Simulation summary

- amorphous Si3N4 with surface densities of 4.3 NH2 and 4.3 NH per nm², tricarbonyl(trimethylenemethane)ruthenium adsorbed on a full inhibitor layer of 1,2,4-triazole (bound by triazole + NH2* → C2H2N3* + NH3; 3.4 per nm²), less one molecule per cell,, 1.16 nm² periodic slab model: transition-state theory on r2SCAN+rVV10 (remark: not checked against measurements; one patch of a glass that a learned potential made; the slab has a lower form; with estimated vibrations) activation energy of non-dissociative desorption at 250 °C (Arrhenius) 0.70 eV, base-10 logarithm of the Arrhenius A factor for non-dissociative desorption in s⁻¹ at 250 °C 17.6, log10(k_des/s⁻¹) for molecular desorption at 150 °C 9.2, log10(k_des/s⁻¹) for molecular desorption at 250 °C 10.8, log10(k_des/s⁻¹) for molecular desorption at 350 °C 11.9
- bare Mo(110) surface, Mo(C6H6)2 adsorbed on a full inhibitor layer of acetylacetone (enol) (bound by Hacac → C5H7O2* + ½ H2; 3.3 per nm²), less one molecule per cell,, 1.54 nm² periodic slab model: transition-state theory on rev-vdW-DF2//r2SCAN+rVV10 (remark: not checked against measurements; a structure isn't fully relaxed; with estimated vibrations) activation energy of non-dissociative desorption at 250 °C (Arrhenius) 0.57 eV, log10(k_des/s⁻¹) for molecular desorption at 150 °C 9.6, log10(k_des/s⁻¹) for molecular desorption at 250 °C 10.9, log10(k_des/s⁻¹) for molecular desorption at 350 °C 11.8
- amorphous SiO2 film surface with an areal OH density of 4.1/nm², dicobalt hexacarbonyl tert-butylacetylene adsorbed, 1.45 nm² periodic slab model: transition-state theory on optB88-vdW//r2SCAN+rVV10 (remark: not checked against measurements; one patch of a glass that a learned potential made; the slab has a lower form) activation energy of non-dissociative desorption at 250 °C (Arrhenius) 1.24 eV, log10(k_des/s⁻¹) for molecular desorption at 150 °C 4.7, log10(k_des/s⁻¹) for molecular desorption at 250 °C 7.5, log10(k_des/s⁻¹) for molecular desorption at 350 °C 9.4, log10(k_des/s⁻¹) for molecular desorption at 450 °C 10.8
- 2×1-reconstructed Si(100) with both atoms of each dimer terminated by one H apiece, bis(2,4-dimethylpentadienyl)ruthenium adsorbed, 1.18 nm² periodic slab model: transition-state theory on optB88-vdW//r2SCAN+rVV10 (remark: not checked against measurements; crowded by its periodic images) activation energy of non-dissociative desorption at 250 °C (Arrhenius) 0.70 eV, log10(k_des/s⁻¹) for molecular desorption at 150 °C 9.1, log10(k_des/s⁻¹) for molecular desorption at 250 °C 10.7, log10(k_des/s⁻¹) for molecular desorption at 350 °C 11.8, log10(k_des/s⁻¹) for molecular desorption at 450 °C 12.5